First-principles data

Ca2PdP3 [Fmmm, No. 69] / r²SCAN / imaginary part of the dielectric constant due to interband transitions at 3 eV: 14 / imaginary part of the dielectric constant due to interband transitions at 5 eV: 7.5